DFT results

Within rVV10, a sheet of MnPt2Se6 (C2/m) (2 layers) is found to have a net magnetization of 0.33 μB/atom.
Within DFT-HSE06, Ba1 Mn1 O6 Pt1 (P312) is found to have a net magnetization of 0.11 μB/atom.
Within DFT-HSE06, a (11-20)-oriented film of Al1 Co1 Ir2 (approx. thickness 8 Å, Cu instead of the outermost Al) is found to have a net magnetization of 0.50 μB/atom.
Al1 Co3 (Fm-3m) was studied in DFT (LDA), where its net magnetization equals 0.92 μB/atom.
Within DFT-HSE06, a (001)-oriented surface of Co4 In1 O8 (F-43m) (thickness t = 4.1 Å) is found to have a net magnetization of 0.08 μB/atom.
Al2 Au2 Dy1 (P4/nmm) was studied in DFT-r2SCAN, where its net magnetization equals 0.94 μB/atom.
The (10-10) surface of RuIr2Co2 (P-3m1) (4.6 Å film) was studied in PBEsol+SOC, where its net magnetization equals 0.73 μB/atom.
Ag2 Cr1 Pd1 (P4/mmm) was studied in LDA (VWN), where its net magnetization equals 1.06 μB/atom.
Within DFT-HSE06, Rb2CoO3 (Cmce) (remark: not the ground state) is found to have a net magnetization of 0.83 μB/atom.
A (001)-oriented surface of Co2 Fe3 Ni7 (C2) (thickness t = 18.1 Å) was studied in DFT-PBEsol, where its net magnetization equals 1.31 μB/atom.
Co1 Ni5 Pd2 (C2/m) was studied in DFT-HSE06, where its net magnetization equals 0.85 μB/atom.
A (11-20)-oriented surface of Cs1 S2 Tb1 (R-3m) (thickness t = 6.1 Å) was studied in DFT-PBEsol, where its net magnetization equals 1.50 μB/atom.